Simulation summary

We ran HSE12s on Ga₂IrLa₅ (space group Pbam) and found that its N(E) within ~0.4 eV of E_F is 0.841 states/eV per atom.